r2SCAN + Boltzmann transport with electron-phonon scattering run on RuAl2 (I4/mmm) (remark: this method missed its lab check on Hall coefficients for a constant mean free path; its Fermi surface is small, so slight doping could change this greatly; it has a gap, or nearly one, in some functional, so may be no metal) finished: ordinary Hall coefficient R_0 at 295 K in a weak field parallel to a (negative for electron-like carriers) = 1270 ×10⁻¹⁰ m³/C, weak-field ordinary Hall constant at 295 K for a c-axis field (positive if hole-like) = 1030 ×10⁻¹⁰ m³/C, ordinary Hall effect (OHE) coefficient averaged over orientations at 295 K (weak field, negative for electrons) = 1190 ×10⁻¹⁰ m³/C, phonon-limited μ_H at 295 K (from directional averages) = 1400 cm²/Vs
LAK + Boltzmann transport with a constant relaxation time run on RuZrSi (No. 189), DFT-r2SCAN optimised crystal structure (remark: the same calculation in r2SCAN missed its lab check on Hall coefficients for a constant mean free path; so anisotropic that a polycrystal's value can lie far from the mean) finished: ordinary Hall coefficient R_0 at 295 K in a weak field parallel to a (negative for electron-like carriers) = -0.929 ×10⁻¹⁰ m³/C, weak-field ordinary Hall constant at 295 K for a c-axis field (positive if hole-like) = -7.89 ×10⁻¹⁰ m³/C, ordinary Hall effect (OHE) coefficient averaged over orientations at 295 K (weak field, negative for electrons) = -3.25 ×10⁻¹⁰ m³/C
HSE06 + Boltzmann transport with a constant mean free path run on Na2Li5Sn4 (R-3m), r2SCAN structure (remark: the same calculation in r2SCAN missed its lab check; so anisotropic that a polycrystal's value can lie far from the mean; numerically unsure, as it hardly conducts in one direction) finished: ordinary Hall coefficient R_0 at 295 K in a weak field parallel to a (negative for electron-like carriers) = -2.89 ×10⁻¹⁰ m³/C, weak-field ordinary Hall constant at 295 K for a c-axis field (positive if hole-like) = -5.35 ×10⁻¹⁰ m³/C, ordinary Hall effect (OHE) coefficient averaged over orientations at 295 K (weak field, negative for electrons) = -3.71 ×10⁻¹⁰ m³/C
LAK + Boltzmann transport with a constant mean free path run on Ru2B3 (No. 194), DFT-r2SCAN optimised crystal structure (remark: the same calculation in r2SCAN missed its lab check; a component's sign depends on the scattering that is assumed) finished: ordinary Hall coefficient R_0 at 295 K in a weak field parallel to a (negative for electron-like carriers) = 3.83 ×10⁻¹⁰ m³/C, weak-field ordinary Hall constant at 295 K for a c-axis field (positive if hole-like) = -1.18 ×10⁻¹⁰ m³/C, ordinary Hall effect (OHE) coefficient averaged over orientations at 295 K (weak field, negative for electrons) = 2.16 ×10⁻¹⁰ m³/C
r2SCAN + spin-orbit coupling + Boltzmann transport with a constant relaxation time run on Ir3Li (No. 44), geometry optimized at the r²SCAN level, axis convention a < c < b (remark: the same calculation in r2SCAN missed its lab check on Hall coefficients for a constant mean free path) finished: ordinary Hall coefficient R_0 at 295 K in a weak field parallel to a (negative for electron-like carriers) = 1.95 ×10⁻¹⁰ m³/C, initial slope dρ_H/dB of the ordinary Hall resistivity for B ∥ b at 295 K (negative if electron-like) = 0.874 ×10⁻¹⁰ m³/C, weak-field ordinary Hall constant at 295 K for a c-axis field (positive if hole-like) = 2.07 ×10⁻¹⁰ m³/C, ordinary Hall effect (OHE) coefficient averaged over orientations at 295 K (weak field, negative for electrons) = 1.63 ×10⁻¹⁰ m³/C
RPBE + Boltzmann transport with electron-phonon scattering run on B2 OsHf (remark: the same calculation in r2SCAN missed its lab check on Hall coefficients for a constant mean free path) finished: ordinary R_H at 295 K (low-field limit, negative if electron-like) = 18.4 ×10⁻¹⁰ m³/C, 295 K carrier Hall mobility (phonon scattering only) = 430 cm²/Vs
LAK + Boltzmann transport with a constant mean free path run on C15 Bi2Rb, DFT-r2SCAN optimised crystal structure (remark: the same calculation in r2SCAN missed its lab check; without dispersion, so weakly bound layers or chains may lie too far apart) finished: ordinary R_H at 295 K (low-field limit, negative if electron-like) = -0.550 ×10⁻¹⁰ m³/C
r2SCAN + Boltzmann transport with a constant mean free path run on Nb5Ge3 (I4/mcm), r2SCAN structure (remark: this method missed its lab check; the bands' parts of the mean Hall coefficient nearly cancel, so unequal scattering could change even its sign) finished: ordinary Hall coefficient R_0 at 295 K in a weak field parallel to a (negative for electron-like carriers) = -4.49 ×10⁻¹⁰ m³/C, weak-field ordinary Hall constant at 295 K for a c-axis field (positive if hole-like) = -3.25 ×10⁻¹⁰ m³/C, ordinary Hall effect (OHE) coefficient averaged over orientations at 295 K (weak field, negative for electrons) = -4.08 ×10⁻¹⁰ m³/C